{"formula": "orthorhombic Y₂RuSi", "sg": "Amm2", "xc": "PET-OMAD-S (machine-learned potential)", "formation energy [eV per atom]": -0.6}
{"formula": "BaSr3Zn4In4", "sg": "Pm", "xc": "r2SCAN", "lattice constant a [Å]": 8.068, "lattice constant b [Å]": 4.860, "lattice constant c [Å]": 8.375, "density [g/cm³]": 5.670, "mean distance to the nearest neighbour [Å]": 2.973, "β of the conventional cell [°]": 91.46}
{"formula": "rock-salt LaSe", "sg": "Fm-3m", "xc": "PET-OMAD-S (machine-learned potential)", "bulk modulus [GPa]": 86, "lab value": "bulk modulus 74 GPa"}
{"formula": "trigonal Ni₂In₃", "sg": "P3̄m1", "xc": "HSE06", "lowest optical phonon at the zone centre (negative if imaginary) [cm⁻¹]": 110.7}
{"formula": "FeAuF6", "sg": "R-3", "xc": "r2SCAN", "largest spin moment on one atom [μB]": 3.992}
{"formula": "trigonal Fe₂Co", "sg": "P3̄m1", "xc": "SevenNet-l3i5 (machine-learned potential)", "remark": "without LO-TO splitting", "highest zone-center phonon frequency [cm⁻¹]": 245}
{"formula": "orthorhombic TaWSi₂", "sg": "Amm2", "xc": "PET-OMat-S (machine-learned potential)", "bulk modulus [GPa]": 211}
{"formula": "VFe", "sg": "P21/m", "xc": "r2SCAN", "remark": "not the ground state; doubtful: the cells may differ in a second way, such as a distortion that only some of them made, so their differences needn't come from the stated change", "lowest optical phonon at the zone centre (negative if imaginary) [cm⁻¹]": 168.4}